First-principles data

When a substitutional Sb impurity at the Te site in ordered Cd0.5Hg0.5Te (space group P-4m2, tetragonal) (site fraction 1/16) is calculated with WC (remark: doubtful: it includes the strain energy of another functional's geometry), the ΔE_sub is 1.11 eV.
When the (100) surface of MnP-type PtGe (space group Pnma) (8.7 Å film) is calculated with DFT-PBE, the work function is 4.79 eV.
We ran PBE0@PBE on the (010) surface of Al3P2As (space group Imm2) (17.6 Å film) and found that its theoretical band gap Eg is 2.26 eV.
When InCu3O2 (space group R-3m, rhombohedral) is calculated with DFT (r2SCAN) (remark: doubtful: it includes the strain energy of another functional's geometry), the ΔEf is -0.51 eV per atom.
We ran MACE-MPA-0 (machine-learned potential) on a neutral P interstitial in marcasite RuP2 (24-atom supercell, Ru-rich conditions) and found that its E_form is 3.90 eV.
We ran HSE06@PBE on Ga2AlPAs2 (space group Imm2, orthorhombic) and found that its theoretical band gap Eg is 2.05 eV.
We ran DFT-PBE on ordered Al0.75Ga0.25H3 (space group R-3m, rhombohedral) and found that its electron effective mass m* is 0.45 m_e.
We ran DFT (LDA) on a neutral O vacancy in alpha-cristobalite SiO2 (space group P41212) (24-atom cell) and found that its theoretical widest band gap in the vicinity of the Fermi level is 5.448 eV and its theoretical E_gap (HOMO-LUMO) is 5.448 eV. In experiments on undoped SiO2 (phase not stated), the band gap is 9.0 eV (300 K).
When InAlO3 (space group R3c, rhombohedral) is calculated with DFT (LDA) (remark: doubtful: it includes the strain energy of another functional's geometry), the ΔEf is -2.66 eV per atom.
We ran hybrid DFT (HSE06) on ordered Sn0.2Si0.3Ge0.5 (space group Cm, monoclinic) and found that its theoretical widest band gap in the vicinity of the Fermi level is 0.594 eV and its theoretical E_gap (HOMO-LUMO) is 0.594 eV.
When N substituting for C in Nb4C2PS (space group P-6m2) (under +2.4% of biaxial strain in the (0001) plane, 1 in 8) is calculated with DFT-PBE, the length of lattice vector a is 3.382 Å, the cell parameter along the c axis is 11.37 Å, the average of the 6 shortest interatomic distances from the doping site is 2.246 Å and the volume change per atom is -0.139 %.
We ran DFT-PBE on the TaNbCN (11-20) surface (space group R3m, rhombohedral) (film thickness 7.9 Å) and found that its work function is 3.86 eV.
When the PdAuSn8 (010) surface (space group C222, orthorhombic) (film thickness 17.3 Å) is calculated with DFT (r2SCAN) (remark: doubtful: it includes the strain energy of another functional's geometry), the surface energy γ is 0.43 J m-2.
When a neutral S vacancy (site 3 of 3) in Cd6S3SeTe2 (space group P3m1) (36-atom cell) is calculated with DFT (LDA), the mean radial shift ⟨Δr⟩ of the defect's first neighbours (negative if inward) is -0.365 Å and the max. displacement of host atoms is 0.890 Å.
We ran DFT-PBE on the Sr2NiMoO6 (100) surface (space group I4/m, tetragonal) (film thickness 11.1 Å) (remark: not the ground state) and found that its net magnetization is 0.20 Bohr magnetons per atom.
When hexagonal close-packed Tl is calculated with PBEsol+SOC, the DOS within ~0.2 eV of EF is 0.423 states/eV per atom and the mean carrier speed at the Fermi energy is 10.33 10⁵ m/s.
We ran DFT (LDA) on a (001)-oriented film of CaBi2 (about 9 Å thick, with lanthanum in place of the outermost calcium) (remark: doubtful) and found that its DOS within ~0.2 eV of EF is 0.510 states/eV per atom.
When the diamond-cubic Ge (111) surface (space group Fd-3m, cubic) (film thickness: 13.1 Å, termination: H) is calculated with DFT-PBEsol, the surface energy referenced to the bulk and molecular H2 is 0.314 J m-2.
We ran revPBE+D3(BJ) on the In3Al2As2Sb3 (11-20) surface (space group R3m, rhombohedral) (film thickness 6.7 Å) and found that its ionization potential is 4.71 eV.
We ran PBE+D3(BJ) on a two-dimensional crystal of Sn2ZnO3 (space group P21/m, monoclinic) (1-layer-thick film) and found that its ionization potential is 5.21 eV.
We ran DFT-PBEsol on the tetragonal CuZr2 (110) surface (film thickness 11.3 Å) and found that its surface energy γ is 1.91 J m-2.
We ran PET-OMat-S (machine-learned potential) on a substitutional Ag impurity at the Cu site (12-fold site) in cuprostibite (Cu2Sb) (-1.5% (001) epitaxial strain, dopant fraction 1/16) and found that its ΔE_sub is 0.42 eV.
We ran DFT-PBEsol on La3Sc (space group Pm-3m) and found that its volume per atom is 31.5 Å^3/atom.
We ran DFT (LDA) on akimotoite (MgSiO3) (space group R-3, rhombohedral) and found that its ΔEf is -3.19 eV per atom. Measurements on it find a formation enthalpy of -1490 kJ/mol, or -3.0875 eV/atom (ilmenite, 298 K).